DFT (PBEsol) gives SnFCl (space group #129) (using the PbFCl cell parameters) a mean nearest-neighbour distance of 2.681 Å and a mean distance d_avg of the 4 nearest atoms from the Sn site of 2.496 Å.
DFT (PBE) gives Pd3Fe (space group #221) (using the Co3Fe cell parameters) a mean nearest-neighbour distance of 2.512 Å and a mean distance d_avg of the 12 nearest atoms from the Pd site of 2.512 Å.
DFT (PBEsol) gives Cd (space group Fm-3m) (remark: doubtful) a mean nearest-neighbour distance of 3.100 Å and a mean distance d_avg of the 12 nearest atoms from the Cd site of 3.100 Å.
DFT (PBEsol) gives MgSnN2 (space group P3m1) (on the lattice of MgGeN2) a mean nearest-neighbour distance of 1.954 Å and a mean distance d_avg of the 4 nearest atoms from the Sn site of 2.011 Å.
DFT (PBEsol) predicts that BaSrTi2O6 (space group #107) (uniaxial [100] strain of +2%, laterally clamped) has a mean nearest-neighbour distance of 2.090 Å, a distance from barium to the closest atom in its first coordination shell of 2.774 Å and a longest Ba–neighbour distance in the first coordination sphere of 2.853 Å.
DFT (PBE) predicts that KLiTa2O6 (space group #25) (uniaxial [010] strain of +1.6%, laterally clamped) has a mean nearest-neighbour distance of 2.042 Å, a distance from tantalum to the closest atom in its first coordination shell of 1.882 Å and a longest Ta–neighbour distance in the first coordination sphere of 2.160 Å.
DFT (PBEsol) predicts that HCrO2 (space group Pm) (+2.4% uniaxial strain along [001], other dimensions held) has a mean nearest-neighbour distance of 1.385 Å, a distance from chromium to the closest atom in its first coordination shell of 1.967 Å and a longest Cr–neighbour distance in the first coordination sphere of 2.005 Å.
DFT (PBEsol) predicts that Ca2CuO2Cl2 (space group #139) (+3.6% [110]/[001] shear strain) has a mean nearest-neighbour distance of 2.302 Å, a distance from calcium to the closest atom in its first coordination shell of 2.452 Å and a longest Ca–neighbour distance in the first coordination sphere of 2.487 Å.
DFT (PBE) predicts that brookite (TiO2) (+1.6% (010) biaxial strain, out-of-plane dimension fixed) has a mean nearest-neighbour distance of 1.884 Å, a distance from oxygen to the closest atom in its first coordination shell of 1.862 Å and a longest O–neighbour distance in the first coordination sphere of 2.138 Å.
DFT (PBEsol) predicts that Pb3Se2Te (space group P-3m1) (+1.5% biaxial strain in the (0001) plane, other dimensions held) has a mean nearest-neighbour distance of 3.114 Å, a distance from selenium to the closest atom in its first coordination shell of 3.090 Å and a longest Se–neighbour distance in the first coordination sphere of 3.096 Å.
DFT (PBEsol) predicts that NiAlCo (space group #156) (using the NiIrCo cell parameters) has a mean nearest-neighbour distance of 2.525 Å and a mean distance d_avg of the 12 nearest atoms from the Al site of 2.564 Å.
r2SCAN+D3(BJ) predicts that WP2 (space group #139) (using the WAs2 cell parameters) has a mean nearest-neighbour distance of 2.549 Å and a mean distance d_avg of the 4 nearest atoms from the P site of 2.549 Å.
PBE+D3(BJ) gives ReSeS (space group #187) (using the WSeS cell parameters) a mean nearest-neighbour distance of 2.450 Å and a mean distance d_avg of the 6 nearest atoms from the Re site of 2.468 Å.
DFT (PBEsol) gives ZrVWC2 (space group #160) (+2.4% (0001) biaxial strain, out-of-plane dimension fixed) a mean nearest-neighbour distance of 2.148 Å, a distance from zirconium to the closest atom in its first coordination shell of 2.241 Å and a longest Zr–neighbour distance in the first coordination sphere of 2.241 Å.
DFT (PBEsol) predicts that α-berlinite AlPO4 (uniaxial [11-20] strain of -4.5%, laterally clamped) has a mean nearest-neighbour distance of 1.569 Å, a distance from phosphorus to the closest atom in its first coordination shell of 1.532 Å and a longest P–neighbour distance in the first coordination sphere of 1.537 Å.
DFT (PBE) gives MoO3 (space group #221) (using the OsO3 cell parameters) a mean nearest-neighbour distance of 1.887 Å and a mean distance d_avg of the 6 nearest atoms from the Mo site of 1.887 Å.
r2SCAN meta-GGA predicts that Zr5CuSn3 (space group #193) (uniaxial [0001] strain of +3%, laterally clamped) has a mean nearest-neighbour distance of 2.866 Å, a distance from zirconium to the closest atom in its first coordination shell of 2.714 Å and a longest Zr–neighbour distance in the first coordination sphere of 3.221 Å.
DFT-LDA gives PdPt (space group #166) (using the PdNi cell parameters) a mean nearest-neighbour distance of 2.560 Å and a mean distance d_avg of the 12 nearest atoms from the Pt site of 2.593 Å.
DFT (PBEsol) predicts that NbNiAl2 (space group #119) (using the NbRuAl2 cell parameters) has a mean nearest-neighbour distance of 2.754 Å and a mean distance d_avg of the 12 nearest atoms from the Ni site of 2.766 Å.
DFT (PBEsol) predicts that Ti4C3N (space group #166) (+2.4% (0001) biaxial strain, out-of-plane dimension fixed) has a mean nearest-neighbour distance of 2.155 Å, a distance from nitrogen to the closest atom in its first coordination shell of 2.184 Å and a longest N–neighbour distance in the first coordination sphere of 2.184 Å.
DFT (PBEsol) gives Cs6OCl4 (space group R-3c) (on the lattice of Cs6OBr4) a mean nearest-neighbour distance of 3.101 Å and an avg. 1NN shell distance (Cl site) of 3.685 Å.
DFT (PBEsol) gives a sheet of YCl3 (on the lattice of InCl3) a mean nearest-neighbour distance of 2.600 Å, a separation of the outermost nuclei along the surface normal of 3.042 Å and a mean distance d_avg of the 6 nearest atoms from the Y site of 2.600 Å.
DFT-LDA predicts that a nanosheet of SnS (isotropic in-plane strain of +3%) has a mean nearest-neighbour distance of 2.537 Å, a separation of the outermost nuclei along the surface normal of 2.752 Å, a distance from sulfur to the closest atom in its first coordination shell of 2.537 Å and a longest S–neighbour distance in the first coordination sphere of 2.744 Å.
DFT (PBE) predicts that HfPdSi (space group #62) (+1.5% [001]/[010] shear strain) has a mean nearest-neighbour distance of 2.565 Å, a distance from hafnium to the closest atom in its first coordination shell of 2.734 Å and a longest Hf–neighbour distance in the first coordination sphere of 3.468 Å.
DFT (PBEsol) predicts that CaTaFe4 (space group #216) (+3% (001) biaxial strain, out-of-plane dimension fixed) has a mean nearest-neighbour distance of 2.591 Å, a distance from iron to the closest atom in its first coordination shell of 2.451 Å and a longest Fe–neighbour distance in the first coordination sphere of 2.510 Å.
r2SCAN meta-GGA gives Ba2ZrTiO6 (space group #123) (uniaxial [110] strain of +1.6%, laterally clamped) a mean nearest-neighbour distance of 2.192 Å, a distance from oxygen to the closest atom in its first coordination shell of 1.944 Å and a longest O–neighbour distance in the first coordination sphere of 2.141 Å.
r2SCAN meta-GGA gives Pt6Ge2Si (space group #174) (-2.4% (11-20) biaxial strain, out-of-plane dimension fixed) a mean nearest-neighbour distance of 2.446 Å, a distance from platinum to the closest atom in its first coordination shell of 2.364 Å and a longest Pt–neighbour distance in the first coordination sphere of 2.939 Å.
DFT (PBE) gives Sc3V3Tl2C2 (space group #115) (+1% (110) biaxial strain, out-of-plane dimension fixed) a mean nearest-neighbour distance of 2.322 Å, a distance from scandium to the closest atom in its first coordination shell of 2.183 Å and a longest Sc–neighbour distance in the first coordination sphere of 2.276 Å.
DFT (PBEsol) gives YScFe4 (space group F-43m) (-1.5% biaxial strain in the (001) plane, other dimensions held) a mean nearest-neighbour distance of 2.567 Å, a distance from iron to the closest atom in its first coordination shell of 2.422 Å and a longest Fe–neighbour distance in the first coordination sphere of 2.459 Å.
DFT (PBE) gives a nanosheet of WSe2 a mean nearest-neighbour distance of 2.548 Å, a separation of the outermost nuclei along the surface normal of 3.361 Å, an a-axis lattice constant of 3.318 Å and a mean distance d_avg of the 3 nearest atoms from the Se site of 2.548 Å.
DFT (PBE) predicts that rutile WO2 (space group P42/mnm) (remark: doubtful) has a mean nearest-neighbour distance of 1.986 Å and a mean distance d_avg of the 2 nearest atoms from the W site of 1.986 Å.
DFT (PBEsol) gives ordered Ta0.5Nb0.5Co2 (space group #187) (+2% (0001) biaxial strain, out-of-plane dimension fixed) a mean nearest-neighbour distance of 2.499 Å, a distance from tantalum to the closest atom in its first coordination shell of 2.758 Å and a longest Ta–neighbour distance in the first coordination sphere of 2.933 Å.